{"compound": "MgSnF6", "space_group": "Fm-3m", "method": "LDA", "average volume per atom [Å³ per atom]": 14.8}
{"compound": "high-pressure δ-V2O5", "method": "r2SCAN+U", "ΔHf [eV/atom]": -2.25, "measured": "V2O5 (Pmmn): formation enthalpy -373 kcal/mol (298 K)"}
{"compound": "PbI2", "space_group": "Fd-3m", "method": "r2SCAN+rVV10", "mass density [g cm⁻³]": 5.94, "energy above the convex hull of competing phases [meV per atom]": -729, "crystal binding energy relative to isolated atoms [eV/atom]": 2.73, "measured": "PbI2 (CdI2 type, P-3m1): density 6.211 g/cm³ (X-ray density); PbI2 (P-3m1): cohesive energy 1.97 eV per atom"}
{"compound": "RbInSn", "space_group": "P4/nmm", "method": "r²SCAN", "average volume per atom [Å³ per atom]": 36.1}
{"compound": "Mg2SnP2Te", "space_group": "P1", "method": "r2SCANh", "ΔHf [eV/atom]": -0.60}
{"compound": "PbCuF6", "space_group": "P-1", "method": "GGA-PBE", "ΔHf [eV/atom]": -1.74}
{"compound": "CdPtSn2O6", "space_group": "Cmmm", "method": "HSE06", "net spin moment [μB/atom]": 0.00}
{"compound": "Nb6CoRh", "space_group": "Pm-3", "method": "GGA-PBE", "net spin moment [μB/atom]": 0.00}
{"compound": "CoAlO3", "space_group": "R3c", "system": "no spin", "method": "r2SCAN+U", "incompressibility [GPa]": 263}
{"compound": "CoMnF4", "space_group": "P2/m", "method": "r2SCAN+U", "average volume per atom [Å³ per atom]": 12.3}
{"compound": "La3AuI3", "space_group": "P21/m", "method": "GGA-PBE", "net spin moment [μB/atom]": 0.00}
{"compound": "CsWF7", "space_group": "R3", "method": "r²SCAN", "average volume per atom [Å³ per atom]": 16.8}
{"compound": "Ca2HfTiO6", "space_group": "P21/c", "method": "r²SCAN", "net spin moment [μB/atom]": 0.00}
{"compound": "Li3Co5O10", "space_group": "C2/m", "method": "r2SCAN+U", "mass density [g cm⁻³]": 4.86, "energy above the convex hull of competing phases [meV per atom]": 38}
{"compound": "Th2NiTe", "space_group": "Pnma", "method": "GGA-PBE", "net spin moment [μB/atom]": 0.00}
{"compound": "U2RuN2", "space_group": "I4/mmm", "method": "r²SCAN", "mass density [g cm⁻³]": 13.68, "crystal binding energy relative to isolated atoms [eV/atom]": 6.58, "N(EF) [per eV per atom]": 0.559}